compound, case, functional, remark, result
gas-phase reaction SiH3(StBu) → SiH3(SH) + Me2C=CH2, -, ωB97M(2)//PBE0-D3(BJ), not checked against measurements, ΔrH(298 K) 76.8 kJ/mol
amorphous In-Ga-Zn oxide (In:Ga:Zn = 1:1:2), "Ga atom (bonded to 5 O at 1.90 to 2.04 Å), defect-free, quenched sample 4", HSE06 on r²SCAN geometries, such values missed their lab check; a learned potential made the glass, ⁷¹Ga quadrupole coupling constant (C_Q) -11.7 MHz
amorphous InGaZnO4 (cooled at 270 K/ps), "In atom (neighbours O at 2.05, 2.10, 2.14, 2.16, 2.41 and 2.60 Å; nearest metal Zn at 2.91 Å; 3.26 Å from the defect) at interstitial H (charge +1; as a hydroxyl; nearest metals Zn at 2.3 Å, In at 2.5 Å, Zn at 2.8 Å, In at 2.9 Å and Zn at 3.1 Å)", r²SCAN ΔSCF, "not checked against measurements; a learned potential made the glass; without the cell's charged background, about 0.2 eV higher per unit of positive charge", "In 3d chemical shift in binding energy, referenced to the average of all In sites in the defect-free film 0.21 eV"
amorphous SiO2 with 1.4 free OH per nm², "etch step (*O)2SiF2 + HF(g) + HF(g) → (*O)SiF3 + *OH + HF(g) (HF breaking the Si-O back bond, with a second HF as the proton's relay; once the site has reacted with 1 HF), at the Si that starts bonded to F at 1.58, F at 1.58, O at 1.59 and O at 1.60 Å, whose 1.60 Å bond breaks, 1.45 nm² cell", r²SCAN+rVV10, "one patch of a glass that a learned potential made; one site of one small amorphous model; the surface is metastable, as it has a lower form", E_HOMO − E_vac of the slab before reaction -8.13 eV; lowest unoccupied orbital energy of the initial slab on the absolute vacuum scale -2.26 eV; change in surface-normal dipole per cell at the TS vs. the pre-reaction surface (outward positive) 0.04 e Å
amorphous HfO2 with 6.7 OH per nm², "reaction O-[C3H9Si]* + HfCpCl3 → O-Hf(C5H5)Cl2* + [C3H9Si]Cl (HfCpCl3 = trichloro(cyclopentadienyl)hafnium) at a full inhibitor layer of (dimethylamino)trimethylsilane (bound by SiMe3(NMe2) + H* → SiC3H9* + C2H7N; 2.5 per nm²), 1.19 nm² cell, gas at 10 Pa", transition-state theory on ωB97M-V//r²SCAN+rVV10, "not checked against measurements; from a constrained structure, not a true saddle; one patch of a glass that a learned potential made; the products lie above the transition state; with estimated vibrations", "activation energy of the reaction from the adsorbed state, from the local Arrhenius slope at 250 °C 0.44 eV; log10[k(250 °C)/s⁻¹] for the adsorbed precursor state reacting 7.7; log10 of the reactive uptake coefficient at 250 °C -3.8"
F-43m SiGe host with aluminum incorporated at 0.926% of the silicon lattice positions (2.2×10²⁰ cm⁻³), "ordered-alloy model without spin-orbit coupling, periodic arrangement of neutral dopant atoms, undoped bulk r2SCAN cell dimensions", DFT (r2SCAN), not checked against measurements, height of the valence-band maximum (VBM) above the Fermi energy 0.132 eV; E_C − E_F 0.885 eV
C at the coincidence boundary between Cu (111) and Ru (0001), "energetically preferred interstitial position, 0.72 nm² per solute atom, surface-cell ratio 13:12, rotation angle 16.1°, -2.7% and -2.7% strain applied to Ru", DFT (r2SCAN), "not checked against measurements; an idealized interface, with no sites tried inside the Ru", E_seg vs. interstitial solute in bulk Cu (E_seg < 0: segregation favored) -2.00 eV
amorphous Al2O3 with 7.2 OH per nm², "full inhibitor layer of hexamethyldisilazane (bound by SiMe3(NHSiMe3) + H* → SiC3H9* + SiC3H11N), 1.11 nm² cell, 2.7 molecules per nm²", r²SCAN+rVV10, this method missed its lab check on layers' densities and losses; one patch of a glass that a learned potential made; the slab has a lower form; this layer may not form, average reaction energy per molecule -0.88 eV; reaction energy of re-inserting the least stable molecule into the layer -0.78 eV
dissociation of NH2NH* into NHNH* and H* on N-terminated ε-TaN(10-11), -, rev-vdW-DF2, -, "r(N···H) of the scissile bond in the transition structure 1.30 angstrom; imaginary frequency of the transition state (magnitude, rigid slab) 1413 cm^-1; q_ads(TS), net Bader charge -0.57 e; ΔE_ZPE‡ for the forward reaction -0.17 eV"
"(Si_Al, C_N) defect pair at the 180° domain wall parallel to (10-10) in hexagonal wurtzite AlN", "zigzag IDB*, q = 0, defect sites (0.333, 0.667, 0) and (-0.333, 0.333, 0) in the nonpolar parent cell, 1 defect per 93 Å²", r²SCAN+rVV10, not checked against measurements, "defect binding energy at the domain wall, where positive values favour binding 0.054 eV; unsigned energy difference of the defect between the two domains 0.000 eV"
clean Rh(111) surface, "C atom (bonded to 2 C and 2 Co) of intact adsorbed dicobalt hexacarbonyl tert-butylacetylene, coverage 1.01 × 10¹⁴ cm⁻²", r²SCAN+rVV10, "at best metastable, as a reacted form is lower", length of the shortest carbon–carbon bond 1.33 angstrom; longest C–C bond 1.51 angstrom; C-Co bond length (min) 2.01 angstrom; longest C-Co bond distance 2.02 angstrom; vertical distance above the highest heavy atom of the adsorbate-free surface 3.7 angstrom
gas-phase dissociative electron attachment e⁻ + Si(SiMe3)Cl3 → Si(SiMe3)Cl2 + Cl⁻, -, B2GP-PLYP-D3(BJ)//ωB97X-D3(BJ), not checked against measurements, 0 K thermochemical threshold energy 1.05 eV